First-principles data

With OFR2, we obtain for Pd2Mn in Immm (remark: not the ground state) a mean atomic volume of 14.6 Å³/atom.

Calculations on TlSrB2O6 in R-3 with HSE06 yield a mean atomic volume of 13.0 Å³/atom.

Calculations on PbSi2Ge2 in Cm with SOGGA yield a mean atomic volume of 24.2 Å³/atom.

With PBEsol, we obtain for ordered W0.5Mo0.5Si0.5Ge1.5 in Amm2 a mean atomic volume of 14.5 Å³/atom.